formula & method & result \\
\hline
GeBi2Te4 on Sb2Te2Se & r²SCAN+rVV10 & interlayer adhesion energy 15.35 meV/Å²; interlayer distance 3.574 Å; interfacial dipole step ΔV -0.015 eV \\
hexagonal CdSe(11$\bar{2}$0)/rock-salt NdN(100) & r²SCAN+rVV10 & interface separation energy 0.73 J m⁻²; smallest cross-interface atomic separation 2.36 Å; interface dipole barrier 1.96 eV \\